DFT results

We ran r2SCAN on Mg1 N2 Zr1 [I4$_{1}$/amd, No. 141] and found that its energy of formation is -1.6 eV/atom.

We ran r2SCAN on Cu5 Nb1 O4 [P$\bar{1}$, No. 2] and found that its energy of formation is -1.2 eV/atom.